## F6 K2 Na1 Zn1 (space group No. 225), (110) slab, 8.8 Å thick film
DFT (r2SCAN) results
electronic DOS in a window of about ±0.2 eV centered on the Fermi energy: 0.780 states/eV per atom

## YZr5N6 (space group C2/m)
WC results
electronic DOS in a window of about ±0.4 eV centered on the Fermi energy: 0.306 states/eV per atom

## SnZnCu2S4 (space group I-42m, No. 121), tin-site rhenium, 1/5 substitution
HSE12s results
calculated widest DOS gap near the Fermi level E_F: 1.240 eV
calculated energy separation between the highest filled and lowest empty states: 1.240 eV
net μ_spin per cell: 1 Bohr magnetons
highest spin moment of any atom: 0.585 Bohr magnetons

## Ru3 Sc4 Si1 (space group No. 123), (110) slab, 4.6 Å thick film
optB88-vdW results
calculated electronic band gap: 0.00 eV

## Hf1 S1 Se3 Te2 Zr2 (space group No. 8)
r2SCAN+D3(BJ) results
formation enthalpy: -1.43 eV/atom

## Ca1 Ir4 Si2 (space group No. 136)
PET-OMat-S (machine-learned potential) results
G_VRH: 73.30 GPa
aggregate Young's modulus Y (VRH): 195.3 GPa
elastic tensor component C11: 257.5 GPa
elastic tensor component C12: 174.5 GPa
elastic tensor component C13: 140.6 GPa
elastic tensor component C33: 317.8 GPa

## Be1 S3 Se3 Zn5 (space group No. 8), As incorporated on the S sublattice (As_S) (site 2 of 3), 1/9 substitution
PET-OMat-S (machine-learned potential) results
substitution energy E_sub: 1.94 eV

## Al3 As4 In3 N2 (space group No. 156)
TM results
electronic DOS in a window of about ±0.4 eV centered on the Fermi energy: 0.062 states/eV per atom